DFT results

| Compound | Symmetry | Theory | Result |
|---|---|---|---|
| TlCrS2 | R-3m | PBE | mass density 6.35 g/cm^3; ΔE vs. competing phases 34 meV per atom; crystal binding energy relative to isolated atoms 3.63 eV atom⁻¹; D(EF) 0.15 per eV per atom |
| SnTl2As2O6 | P-3m1 | r²SCAN+rVV10 | mass density 7.04 g/cm^3; ΔE vs. competing phases 10 meV per atom; crystal binding energy relative to isolated atoms 4.22 eV atom⁻¹ |
| L21 AlZrCo2 | - | PBE | mass density 7.01 g/cm^3; ΔE vs. competing phases -36 meV per atom; crystal binding energy relative to isolated atoms 5.44 eV atom⁻¹; D(EF) 0.36 per eV per atom |
| CaNa2S2 | Pbcn | r²SCAN+rVV10 | mass density 2.00 g/cm^3; ΔE vs. competing phases 153 meV per atom; crystal binding energy relative to isolated atoms 3.73 eV atom⁻¹ |
| AcCmO3 | Pnma | r²SCAN | mass density 10.12 g/cm^3; ΔE vs. competing phases 32 meV per atom; crystal binding energy relative to isolated atoms 6.68 eV atom⁻¹ |
| Ni4CoLa | Cmmm | r²SCAN | mass density 8.42 g/cm^3; ΔE vs. competing phases 34 meV per atom; crystal binding energy relative to isolated atoms 4.72 eV atom⁻¹; D(EF) 0.75 per eV per atom |
| TiW2B4C | P63/mmc | r²SCAN | mass density 10.82 g/cm^3; ΔE vs. competing phases 90 meV per atom; crystal binding energy relative to isolated atoms 7.14 eV atom⁻¹; D(EF) 0.26 per eV per atom |
| CaPtAl | Pnma | PBE | mass density 7.16 g/cm^3; ΔE vs. competing phases -23 meV per atom; crystal binding energy relative to isolated atoms 4.59 eV atom⁻¹; D(EF) 0.47 per eV per atom |
| Sn4LiRb3 | P2_1 | r²SCAN | mass density 3.65 g/cm^3; ΔE vs. competing phases 9 meV per atom; crystal binding energy relative to isolated atoms 2.48 eV atom⁻¹ |
| Al3NiHo3Si2 | P-62m | PBE | mass density 6.83 g/cm^3; ΔE vs. competing phases -27 meV per atom; D(EF) 0.42 per eV per atom |
| Bi3PbRh2 | Pm | r²SCAN | mass density 11.66 g/cm^3; ΔE vs. competing phases 30 meV per atom; crystal binding energy relative to isolated atoms 3.59 eV atom⁻¹; D(EF) 0.52 per eV per atom |
| MnCoLaSrO6 | Cm | r²SCAN+U | mass density 6.32 g/cm^3; ΔE vs. competing phases 0 meV per atom |